Within SevenNet-0 (machine-learned potential), VIrMn in P63/mmc is found to have a Hill shear modulus of 54.34 GPa, a Young's modulus (Voigt–Reuss–Hill average) of 149.7 GPa, a C11 of 347.3 GPa, a C12 of 206.9 GPa, a C13 of 102.9 GPa and a C33 of 327.4 GPa.

wurtz-stannite Cu₂CdSiS₄ was studied in DD-r2SCANH, where its calculated band gap equals 2.55 eV. Experiment gives Cu2CdSiS4 (Pmn21) a band gap of 2.45 eV (wurtz-stannite, 300 K, indirect).

Within M08-SO, RbK₂H₂F in I4/mmm, tetragonal ((001) plane strained biaxially by +0.75%) is found to have a calculated band gap of 6.65 eV.

Within WC, KC₂N₂Br in C2/m, monoclinic is found to have a lowest Γ-point phonon frequency excluding acoustic modes (imaginary reported as negative) of -66.07 cm^-1.

Within r2SCAN, CaCuSi₃ in I4mm, tetragonal is found to have a phonon-limited basal-plane resistivity at 300 K of 11.03 μΩ cm, a phonon-limited resistivity along the c axis at 300 K of 44.35 μΩ cm, a λ of 0.413 and an electron mean free path at 300 K of 12.81 nm.

Within PET-OMAD-S+D3(BJ) (machine-learned potential), B₇P₂As₃Sb₂ in R3m, rhombohedral is found to have a volume per atom of 13.8 Å³/atom.

Sc₂InN₃ in Immm, orthorhombic was studied in HSEsol, where its calculated band gap equals 2.17 eV.

Cs₃TaS₂Se₂ in Fmm2, orthorhombic ((001) plane strained biaxially by -2%) was studied in optB88-vdW, where its calculated smallest valence-to-conduction band gap at the same k-point equals 2.539 eV.